Simulation summary

| Formula | System | Theory | Remark | Result |
|---|---|---|---|---|
| zinc-blende ZnS(110), with one H2S for each top Zn, a third of them split into SH and H | surface S atom (bonded to 3 Zn, and to Zn of the adsorbate; 2.0 Å below the adsorbate-free surface's top heavy atom) beside the adsorbed product of the step S-H* + ZnEt2 → S-ZnEt* + C2H6, coverage 0.82 per nm² | r2SCAN ΔSCF on r2SCAN+rVV10 geometries | its lab check passed, but had no case like this; the surface is metastable, as it has a lower form; the product may have lower forms | core-level S 2p3/2 binding energy (from the vacuum level of the adsorbate-free surface, calibrated to one measured line) 166.35 eV; core-level S 2p3/2 binding-energy shift (relative to the substrate's own line) -0.02 eV; initial-state part of the S 2p3/2 shift (relative to the substrate's own line) -0.15 eV; final-state (screening) part of the S 2p3/2 shift (relative to the substrate's own line) 0.13 eV |
| clean Ge(100)-p(2×2) with buckled dimers | S atom (bonded to 2 C) of intact adsorbed thiophene, coverage = 0.78/nm2 | PBEsol ΔSCF on r2SCAN+rVV10 geometries | its lab check passed, but had no case like this; less sure, as electrons probably drifted into a level that the hole pulls down | core-level S 2p3/2 binding energy (from the vacuum level of the adsorbate-free surface, calibrated to one measured line) 167.56 eV |
| clean wurtzite ZnO(10-10) | S atom (in C2H5S; bonded to C, and to Zn of the surface; accepting an H bond from O) of reacted EtSH (split into C2H5S (on Zn) and H (on O)), coverage = 0.75/nm2 | HSE06 ΔSCF on r2SCAN+rVV10 geometries | its lab check passed, but had no case like this; other products may be lower | core-level S 2p3/2 binding energy (from the vacuum level of the adsorbate-free surface, calibrated to one measured line) 166.61 eV |
| adsorbate-free Mo(110) | S atom (bonded to C, and to 2 Mo of the surface) of intact adsorbed COS, coverage = 0.89/nm2 | r2SCAN ΔSCF on r2SCAN+rVV10 geometries | its lab check passed, but had no case like this; partly dissociated, with a bond stretched by over 18%; at best metastable, as a reacted form is lower | core-level S 2p3/2 binding energy (from the Fermi level, calibrated to one measured line) 161.90 eV |